Calculated properties

compound  system  method  remark  quadrupole coupling C_Q of ¹¹⁵In [MHz]
amorphous In-Zn oxide (In:Zn = 2:1)  In atom (bonded to 6 O; 3.46 Å from the defect) at an O vacancy (charge +2; the missing O was bonded to 3 In; nearest metals In at 2.4 Å, In at 2.5 Å, Zn at 2.8 Å, In at 3.2 Å and In at 3.4 Å)  HSE06 on r2SCAN geometries  such values missed their lab check, which had only other elements; a learned potential made the glass  -155